First-principles data

compound & space group & method & result \\
\hline
orthorhombic Y2GaSn & Amm2, orthorhombic & DFT-r2SCAN & imaginary part of the dielectric constant due to interband transitions at 3 eV 12; imaginary part of the dielectric constant due to interband transitions at 5 eV 11 \\
monoclinic Co3Rh2Se8 & C2/m, monoclinic & DFT-r2SCAN & volume 18.3 A^3/atom \\
tetragonal MgZr2Ni & P4mm, tetragonal & DFT-r2SCAN & reflectance at a wavelength of 450 nm 58 %; reflectance at a wavelength of 550 nm 58 %; reflectance at a wavelength of 633 nm 62 %; reflectance at a wavelength of 650 nm 62 % \\
monoclinic La3Ge4Si2 & C2/m, monoclinic & DFT-r2SCAN & imaginary part of the dielectric constant due to interband transitions at 0.5 eV 46; imaginary part of the dielectric constant due to interband transitions at 0.75 eV 35; imaginary part of the dielectric constant due to interband transitions at 1 eV 37; imaginary part of the dielectric constant due to interband transitions at 1.25 eV 37; imaginary part of the dielectric constant due to interband transitions at 1.5 eV 32; imaginary part of the dielectric constant due to interband transitions at 2 eV 19 \\
La5Co2Sb & I4/mcm & DFT-r2SCAN & shortest La–Co distance 2.91 Å; shortest La–Sb distance 3.47 Å \\
monoclinic CH8BLiN2O & C2/c, monoclinic & r²SCAN+SOC & valence-band spin-splitting energy 0.00 meV; k-linear spin-splitting coefficient of the valence band 0.00 eV Å; SOC-induced conduction-band spin splitting 0.00 meV; spin-splitting parameter α of the conduction band 0.00 eV Å \\
La6NiRh2 & P21/c & DFT-r2SCAN & shortest La–Ni distance 2.68 Å; shortest La–Rh distance 2.84 Å \\
monoclinic PrSCl & P21/c, monoclinic & r²SCAN+rVV10 & electric field gradient V_zz at S -0.95 ×10²¹ V/m²; EFG asymmetry parameter η at the S site 0.96; size of the S NMR quadrupolar coupling C_Q 1.60 MHz; highest ν_NQR(S) 0.914 MHz; electric field gradient V_zz at Cl -4.55 ×10²¹ V/m²; EFG asymmetry parameter η at the Cl site 0.78 \\